Zr9Sn4C6 (R-3m, #166) by DFT (r2SCAN) => density 7.08 g/cm³, energy above competing phases 27 meV/atom, cohesive energy 6.66 eV/atom, states at Fermi level 0.27 per eV per atom
TlCaVO5 (C2/c) by DFT (r2SCAN) => density 5.60 g/cm³, energy above competing phases 40 meV/atom, cohesive energy 5.16 eV/atom
CdS2 (Pnnm, #58) by r2SCAN+rVV10 => density 4.55 g/cm³, energy above competing phases 58 meV/atom, cohesive energy 2.96 eV/atom
WO2 (P42/mnm, #136) by r2SCAN+U => density 10.23 g/cm³, energy above competing phases -7 meV/atom, states at Fermi level 0.05 per eV per atom [experimental value: WO2 (monoclinic, P21/c): density = 10.8 g/cm³ (298 K)]
LiPt4 (P63/mmc, #194) by DFT (r2SCAN) => density 12.48 g/cm³, energy above competing phases 469 meV/atom, cohesive energy 4.78 eV/atom, states at Fermi level 0.94 per eV per atom
K2CuAl13Te20 (P1, #1) by r2SCAN+rVV10 => density 4.38 g/cm³, cohesive energy 3.50 eV/atom
SbAs3O6 (P21, #4) by r2SCAN+rVV10 => density 4.68 g/cm³, energy above competing phases 2 meV/atom, cohesive energy 4.25 eV/atom
Mg4Au2O3 (P-3m1) by DFT (r2SCAN) => density 8.21 g/cm³, energy above competing phases 118 meV/atom, cohesive energy 4.49 eV/atom, states at Fermi level 0.10 per eV per atom